Simulation summary

[r²SCAN+rVV10] Si(100)-(2×1), with one H on each dimer atom, etch step Br2(g) → Br (on a further Si and a further Si) + Br (on a further Si), with the surface's Si-Si parted (the first reaction of Br2 near the Si-Si back bond of (*Si)2SiBr2; once the site has reacted with 1 HBr), 1.18 nm² cell (remark: so low a frequency is only rough): TS imag. freq. (lower limit) = 43 1/cm